Calculations on the oxidative addition reaction IrCl(CO)2 + CH3OH → IrH(CH3O)Cl(CO)2 in the gas phase with ωB97X-D3(BJ) yield a distance in the product between the formerly bonded O and H atoms of 2.93 Å, a BO_Mayer(O–H) of the broken bond in the product of 0.05, an Ir–O internuclear separation for the product's new bond of 1.94 Å, an Ir-O Mayer BO (bond formed, product) of 0.80, an Ir–H internuclear separation for the product's new bond of 1.54 Å and an Ir-H Mayer BO (bond formed, product) of 0.90.